DFT results

crystal & space group & system & theory & frequency at 50% cumulative lattice thermal conductivity [cm⁻¹] & frequency at 90% cumulative lattice thermal conductivity [cm⁻¹] \\
\hline
CaAgVO4 & Pnma & at 300 K & r2SCAN & 68 & 251 \\
BaSr2CrO5 & I4/mcm & at 300 K & r²SCAN+U & 58 & 312 \\